Calculated properties

SevenNet-l3i5 (machine-learned potential) run on Fe3Al2Si in P-3m1 finished: elastic constant C44 = 96.98 GPa, Poisson's ratio (Hill average) = 0.292, longitudinal speed of sound in a polycrystal = 7.846 km/s, transverse speed of sound in a polycrystal = 4.251 km/s, elastic Debye temperature = 630.7 K
r2SCAN run on Cu5Zn4Ga in P4/mmm finished: volume = 13 Å³/atom